First-principles data

We ran PBE+U on Ba4EuAl2Si7 (C2/m) and found that its total magnetic moment per atom is 0.5 μB/atom.
Measurements on unstrained GdRu2 (phase not stated) find a saturation moment per atom of 2.12 μB. We ran PBEsol on GdRu2 (Fd-3m) (lattice fixed to that of GdFe2) and found that its total magnetic moment per atom is 0.0 μB/atom.
We ran r2SCAN on Cs2Li3MnO4 (Ibam) and found that its total magnetic moment per atom is 0.0 μB/atom.
When CoAuZn2 (P4/mmm) is calculated with LDA (VWN), the total magnetic moment per atom is 0.0 μB/atom.
When BiVO3 (P4mm) (lattice fixed to that of BiNiO3) is calculated with LDA, the total magnetic moment per atom is 0.4 μB/atom.
We ran PBEsol on Co3PdMn2 (P3m1) and found that its total magnetic moment per atom is 0.9 μB/atom.
When Co2Ir (I4/mmm) is calculated with PBE, the total magnetic moment per atom is 0.0 μB/atom.
When La2TiScO6 (R-3) is calculated with PBE, the total magnetic moment per atom is 0.1 μB/atom.
When FePtPdNi (Pmmm) is calculated with r2SCAN, the total magnetic moment per atom is 1.3 μB/atom.
When CoF2 (P42/mnm) is calculated with LDA, the total magnetic moment per atom is 1.0 μB/atom.
We ran LDA on SnMoCl4 (P2/m) and found that its total magnetic moment per atom is 0.3 μB/atom.
When Co2CrVO6 (C2) is calculated with r2SCAN, the total magnetic moment per atom is 0.0 μB/atom.